First-principles data

Calculations on polar orthorhombic ZrO2 (space group Pca2_1) with 3.12% of the cations replaced by Sc and 1.56% of the anions replaced by F (σ = 0, single SQS configuration, Zr31ScO63F) with r²SCAN+rVV10 yield a V/N_cation of 33.88 Å^3 and an average polar anion displacement relative to the fluorite structure of 0.288 Å.

Calculations on wurtzite AlN with Lu on 33.3% of the cation sites ((0001) film at 0% biaxial strain, one quasi-random Al32Lu16N48 cell, lowest unconstrained path found for polarization reversal in 48 formula units) with r²SCAN+rVV10 yield a saddle-point volume per cation site of 24.65 Å^3, a c/a (TS) of 1.568 and a computed energy gap (at the transition state) of 3.26 eV.

With r²SCAN+rVV10, we obtain for wurtzite AlN with Zn on 16.7% of the cation sites and Hf on 16.7% of the cation sites (stress-free, one quasi-random Al32Zn8Hf8N48 cell, uniform polarization reversal through the layered hexagonal structure) a saddle-point volume per cation site of 21.55 Å^3, a c/a (TS) of 1.287 and a computed energy gap (at the transition state) of 1.14 eV.

Calculations on polar Pca2₁ Hf0.5Zr0.5O2 containing Ca on 9.38% of cation sites together with compensating O-site vacancies on 4.69% of O sites (fully relaxed, one Zr15Hf14Ca3O61 SQS, uniform shift-across (SA) switching path through Pbcm, O passing through the cation planes) with r²SCAN+rVV10 (remark: a more distorted form of the stress-free polar phase is lower) yield a saddle-point volume per cation site of 33.78 Å^3 and a computed energy gap (at the transition state) of 3.76 eV.

With r²SCAN+rVV10, we obtain for layered hexagonal GaN alloyed with La (16.7% of the cation sublattice), flat layers imposed (-3% biaxial strain relative to the wurtzite phase's (0001) plane, one Ga40La8N48 SQS cell) a V/N_cation of 27.87 Å^3, a c/a lattice parameter ratio of 1.940 and a (σxx + σyy)/2 with z along the plane normal, tensile positive of -1.8 GPa.

With r²SCAN+rVV10, we obtain for polar Pca2₁ ZrO2 containing Mg on 3.12% of cation sites together with compensating O-site vacancies on 1.56% of O sites (lattice-matched to the polar phase's (001) plane under -3% biaxial strain, own minimum-energy orientation, cation disorder from a single Zr31MgO63 SQS) a V/N_cation of 33.32 Å^3 and a (σxx + σyy)/2 with z along the plane normal, tensile positive of -5.3 GPa.

Calculations on polar Pca2₁ HfO2 containing Bi on 12.5% of cation sites together with compensating O-site vacancies on 3.12% of O sites (zero stress, single Hf28Bi4O62 SQS cell, homogeneous polarization switching with polar and spacer layers interchanged) with r²SCAN+rVV10 yield a saddle-point volume per cation site of 34.40 Å^3 and a computed energy gap (at the transition state) of 3.19 eV.

With r²SCAN+rVV10, we obtain for tetragonal HfO2 (P42/nmc) whose O sites are 1.56% vacant, uncompensated (relaxed lattice, Hf32O63 simulation cell) a V/N_cation of 32.88 Å^3.

With r²SCAN+rVV10, we obtain for layered h-GaN (constrained flat) with 16.7% Sc on the cation sublattice and the dopants successively filling adjacent c-planes (relaxed lattice, Ga40Sc8N48 simulation cell) a V/N_cation of 22.71 Å^3 and a c/a lattice parameter ratio of 1.342.

With r²SCAN+rVV10, we obtain for P42/nmc tetragonal ZrO2, Bi on 6.25% of cation sites, compensating O vacancies on 1.56% of O sites (σ = 0, single SQS configuration, Zr30Bi2O63) a V/N_cation of 34.05 Å^3.

Calculations on polar orthorhombic (Pca21) ZrO2 with Ba on 3.12% of the cation sites and compensating vacancies on 1.56% of the O sites ((001) film at -3% biaxial strain, one quasi-random Zr31BaO63 cell, lowest unconstrained path found for polarization reversal in 32 formula units) with r²SCAN+rVV10 yield a saddle-point volume per cation site of 32.90 Å^3 and a computed energy gap (at the transition state) of 4.12 eV.

With r²SCAN+rVV10, we obtain for w-AlN:Sc with Sc at 50% of cation sites ((0001) film, in-plane biaxial strain -2%, a single quasi-random Al24Sc24N48 configuration) a V/N_cation of 23.91 Å^3, a c/a lattice parameter ratio of 1.513, a ⟨u⟩ of 0.4004 and a (σxx + σyy)/2 with z along the plane normal, tensile positive of -3.3 GPa.

With r²SCAN+rVV10, we obtain for polar orthorhombic (Pca21) ZrO2 with 12.5% Ce on the cation sites, the dopants filling adjacent cation planes in turn, normal to the a axis (stress-free Zr28Ce4O64 supercell, lowest-barrier unconstrained polarization reversal pathway found in 32 f.u.) a saddle-point volume per cation site of 34.77 Å^3 and a computed energy gap (at the transition state) of 2.46 eV.

Calculations on polar Pca2₁ Hf0.5Zr0.5O2 containing Y on 6.25% of cation sites together with compensating O-site vacancies on 1.56% of O sites ((001) thin film, in-plane biaxial strain +2%, one Hf15Zr15Y2O63 quasirandom supercell, homogeneous ferroelectric switching along the polar/spacer layer-exchange path) with r²SCAN+rVV10 yield a saddle-point volume per cation site of 35.09 Å^3 and a computed energy gap (at the transition state) of 3.80 eV.

With r²SCAN+rVV10, we obtain for HfO2 + 3.12 at.% Sr (cation basis), orthorhombic Pbca, antipolar, with 1.56% of O sites empty to balance the dopant charge (σ = 0, single SQS configuration, Hf31SrO63) a V/N_cation of 33.21 Å^3.

With r²SCAN+rVV10, we obtain for wurtzite-type AlN with magnesium substituted on 16.7% and tantalum on 8.33% of the cation sites (σ = 0, single SQS configuration, Al36Mg8Ta4N48) a V/N_cation of 21.99 Å^3, a c/a lattice parameter ratio of 1.580 and a ⟨u⟩ of 0.3846.

Calculations on polar orthorhombic (Pca21) HfO2 with Ce on 6.25% of the cation sites ((001) film at +2% biaxial strain, one quasi-random Hf30Ce2O64 cell, uniform polarization reversal with oxygen crossing the cation planes, through Pbcm) with r²SCAN+rVV10 yield a saddle-point volume per cation site of 33.35 Å^3 and a computed energy gap (at the transition state) of 2.01 eV.

With r²SCAN+rVV10, we obtain for cation-deficient wurtzite GaN with 6.25% of cation sites vacant to compensate Hf on 18.8% of cation sites (σ = 0, Ga36Hf9N48 SQS (one configuration), homogeneous P reversal, wurtzite → h-BN-like → inverted wurtzite) a saddle-point volume per cation site of 23.07 Å^3, a c/a (TS) of 1.373 and a computed energy gap (at the transition state) of 1.89 eV.

Calculations on the ferroelectric orthorhombic phase of HfO2 with 25% Zr on cation sites, the dopants filling neighbouring cation layers perpendicular to [010] one after another (zero stress, Hf24Zr8O64 supercell, homogeneous polarization switching via the tetragonal phase) with r²SCAN+rVV10 yield a saddle-point volume per cation site of 33.33 Å^3 and a computed energy gap (at the transition state) of 5.04 eV.

Calculations on scandium-doped Hf0.5Zr0.5O2, monoclinic P21/c polymorph, 6.25% cation-site substitution, 1.56% of O sites vacant as compensation (lattice-matched to the polar phase's (111) plane under +2% biaxial strain, own minimum-energy orientation, cation disorder from a single Hf15Zr15Sc2O63 SQS) with r²SCAN+rVV10 yield a V/N_cation of 33.54 Å^3 and a (σxx + σyy)/2 with z along the plane normal, tensile positive of -2.4 GPa.

With r²SCAN+rVV10, we obtain for yttrium-doped ZrO2, monoclinic P21/c polymorph, 6.25% cation-site substitution, 1.56% of O sites vacant as compensation (lattice-matched to the polar phase's (111) plane under +1% biaxial strain, own minimum-energy orientation, cation disorder from a single Zr30Y2O63 SQS) a V/N_cation of 33.88 Å^3 and a (σxx + σyy)/2 with z along the plane normal, tensile positive of -5.0 GPa.

With r²SCAN+rVV10, we obtain for wurtzite GaN with In on 25% of the cation sites (stress-free, one quasi-random Ga36In12N48 cell, uniform polarization reversal through the layered hexagonal structure) a saddle-point volume per cation site of 24.04 Å^3, a c/a (TS) of 1.409 and a computed energy gap (at the transition state) of 1.30 eV.

Calculations on w-GaN:B with B at 8.33% of cation sites ((0001) film, in-plane biaxial strain 0%, a single quasi-random Ga44B4N48 configuration) with r²SCAN+rVV10 yield a V/N_cation of 21.54 Å^3, a c/a lattice parameter ratio of 1.630, a ⟨u⟩ of 0.3770 and a (σxx + σyy)/2 with z along the plane normal, tensile positive of 0.0 GPa.

With r²SCAN+rVV10, we obtain for antipolar o-Hf0.5Zr0.5O2 (Pbca) doped with 6.25 cat.% V and with N on 3.12% of the anion sites (σ = 0, single SQS configuration, Hf15Zr15V2O62N2) a V/N_cation of 32.95 Å^3.

With r²SCAN+rVV10, we obtain for w-AlN:Sc with Sc at 16.7% of cation sites ((0001) film, in-plane biaxial strain +3%, a single quasi-random Al40Sc8N48 configuration) a V/N_cation of 22.53 Å^3, a c/a lattice parameter ratio of 1.481, a ⟨u⟩ of 0.4007 and a (σxx + σyy)/2 with z along the plane normal, tensile positive of 10.3 GPa.

With r²SCAN+rVV10, we obtain for wurtzite-type AlN with calcium substituted on 16.7% and zirconium on 16.7% of the cation sites ((0001) film, in-plane biaxial strain +3%, a single quasi-random Al32Ca8Zr8N48 configuration) a V/N_cation of 24.98 Å^3, a c/a lattice parameter ratio of 1.461, a ⟨u⟩ of 0.4050 and a (σxx + σyy)/2 with z along the plane normal, tensile positive of 7.6 GPa.

With r²SCAN+rVV10, we obtain for wurtzite AlN with Y on 33.3% of the cation sites ((0001) film at +2% biaxial strain, one quasi-random Al32Y16N48 cell) a V/N_cation of 25.51 Å^3, a c/a lattice parameter ratio of 1.482, a ⟨u⟩ of 0.4031 and a (σxx + σyy)/2 with z along the plane normal, tensile positive of 5.0 GPa.

With r²SCAN+rVV10, we obtain for polar orthorhombic (Pca21) ZrO2 with Al on 6.25% of the cation sites, Ce on 3.12% of the cation sites and compensating vacancies on 1.56% of the O sites (stress-free, one quasi-random Zr29Al2CeO63 cell, uniform polarization reversal through the tetragonal structure) a saddle-point volume per cation site of 33.98 Å^3 and a computed energy gap (at the transition state) of 2.24 eV.

Calculations on B1-phase Al0.83Sc0.17N with La occupying 2.08% of cation sites (σ = 0, single SQS configuration, Al39Sc8LaN48) with r²SCAN+rVV10 yield a V/N_cation of 18.10 Å^3.

With r²SCAN+rVV10, we obtain for polar Pca2₁ HfO2 containing Sc on 6.25% of cation sites together with compensating O-site vacancies on 1.56% of O sites (film orientation (001), biaxial strain -3%, one Hf30Sc2O63 SQS, switching path: uniform, via tetragonal) a saddle-point volume per cation site of 31.71 Å^3 and a computed energy gap (at the transition state) of 4.52 eV.

With r²SCAN+rVV10, we obtain for w-GaN:Gd with Gd at 16.7% of cation sites ((0001) layer, 0% biaxial strain, one quasi-random Ga40Gd8N48 structure, lowest polarization-inversion path found with no constraint on the path, 48 formula units) (remark: 4f levels left out) a saddle-point volume per cation site of 25.19 Å^3, a c/a (TS) of 1.633 and a computed energy gap (at the transition state) of 1.96 eV.

Calculations on polar Pca2₁ ZrO2 containing Ca on 3.12% of cation sites together with compensating O-site vacancies on 1.56% of O sites ((111) thin film, in-plane biaxial strain -1%, one Zr31CaO63 quasirandom supercell, homogeneous ferroelectric switching along the polar/spacer layer-exchange path) with r²SCAN+rVV10 yield a saddle-point volume per cation site of 33.88 Å^3 and a computed energy gap (at the transition state) of 4.12 eV.